compound & space group & system & functional & remark & result \\
\hline
rock-salt AgF & Fm-3m & r2SCAN structure & r2SCAN with spin–orbit coupling + Boltzmann transport with a constant mean free path & the same calculation in r2SCAN missed its lab check; its Fermi surface is small, so slight doping could change this greatly; it has a gap, or nearly one, in some functional, so may be no metal; the lattice has imaginary phonons at 295 K in one or more functionals & ordinary Hall coefficient for ω_cτ ≪ 1 at 295 K (R_H < 0 for electrons) -70.2 ×10⁻¹⁰ m³/C \\
a 5-layer stack of MoS2 in AbA CaC AbA BaB AbA stacking & - & sites lettered from the bottom, anions in capitals & optB86b-vdW & not checked against measurements & interlayer spacing between layers 1 and 2 from the bottom (nearest atomic planes) 3.038 Å; interlayer spacing between layers 2 and 3 from the bottom (nearest atomic planes) 3.037 Å; interlayer spacing between layers 3 and 4 from the bottom (nearest atomic planes) 3.058 Å; interlayer spacing between layers 4 and 5 from the bottom (nearest atomic planes) 3.060 Å \\
H-precovered Si(001)-(2×1), reaction site excepted, with one C atom as the nearest non-bonded top-layer neighbour of like type & - & reaction SiHCl3(g) → SiHCl2* + Cl* (dissociative adsorption) at the two atoms of one dimer (bare Si and bare Si), in-plane supercell area 2.36 nm² & RPBE//r2SCAN+rVV10 & r2SCAN+rVV10 missed its lab check on barriers & E_a from the adsorbed state 0.13 eV; transition-state energy relative to the separated reactants 0.41 eV; reverse activation energy 2.00 eV; effective energy barrier (largest climb from any state to any later state on the path) 0.41 eV \\
CH3NHCH2C* dissociation to CH3NHCHC* + H* at the (111) surface of nickel & - & - & harmonic transition-state theory on optB88-vdW//rev-vdW-DF2 & the same calculation in rev-vdW-DF2 missed its lab check on barriers & log10 of the forward rate constant in s⁻¹ at 200 °C 6.3; log10 of the forward rate constant in s⁻¹ at 300 °C 7.5; log10 of the forward rate constant in s⁻¹ at 400 °C 8.3; log10 k_b (s⁻¹ per site, unit coverages) at 300 °C 5.6 \\
non-crystalline Al2O3 carrying 7.2 OH per nm² of surface & - & C atom (in C2H6ClSi; bonded to 3 H and Si; one of 2 alike) of reacted SiMe2Cl2 (split into C2H6ClSi (on O) and Cl (with no bond to the surface)), surface coverage 0.90 nm⁻² & r2SCAN ΔSCF on r2SCAN+rVV10 geometries & its lab check passed, but had no case like this; one small patch, and a learned potential made the glass; the surface is metastable, as it has a lower form; other products may be lower & C 1s core ionization energy (relative to the vacuum level of the surface with no adsorbate, calibrated using one experimental peak) 289.16 eV \\
Cl⁺ elimination from OsOCl3⁺ in vacuum to yield OsOCl2 & - & - & ωB97M-V//ωB97X-D3(BJ) & not checked against measurements & energy change on dissociation at 0 K 6.03 eV \\
Ta substituting for Sc at the Σ5 (210)[001] symmetric tilt grain boundary in L12 Al3Sc & - & 0.89 solute atoms per nm² & r2SCAN + Landauer transport & this method missed its lab check on pure metals' clean boundaries; may not be converged & solute-induced increase in specific grain boundary resistance 0.030 fΩ m²; RA product 1.56 fΩ m²; average reflection probability R 47.4 %; specific Landauer conductance (per unit area) 0.3031 ×10¹⁵ S/m² \\
magnesia & Fm-3m, cubic & shear displacement of 1/2[1-10] across the (110) slip plane, 3% tensile strain normal to the plane, including the work done against the constant normal stress & r2SCAN & - & modulus of the Burgers vector for this slip 2.973 Å \\
gas-phase reaction PbF → Pb + F & - & - & r2SCAN-D4//PBE0-D3(BJ) & spin-orbit coupling is treated only roughly & DH_298 (bond dissociation enthalpy) 396.6 kJ mol⁻¹ \\
O on Te's site beside a vacancy of Te across the layer in free-standing monolayer 2H-MoTe2 & - & - & HSE06 & may be a broken-symmetry spin state; such sites, shapes and spins missed their lab check & total magnetic moment (spin only) in charge state -1 1 Bohr magnetons \\
Si2N2O & Cmc21 & F on O's site, charge +1, Cs symmetry, atom: the defect's F, with 2 Si as neighbours & r2SCAN & - & on-site force constant along the stiffest axis (all other atoms fixed) 14.9 eV/Å²; middle eigenvalue of the on-site force-constant matrix with all other atoms held fixed 5.18 eV/Å²; minimum principal value of the onsite force-constant tensor Φ_ii (all other atoms clamped) 3.80 eV/Å² \\
Ca+Nb co-substituted GaN in the zinc blende structure (cation site fractions: Ca 4.17%, Nb 2.08%) & - & zero pressure, one Ga45Ca2NbN48 SQS & HSE06 on r2SCAN+rVV10 geometries & not checked against measurements & total energy relative to the wurtzite structure 36.1 meV per formula unit \\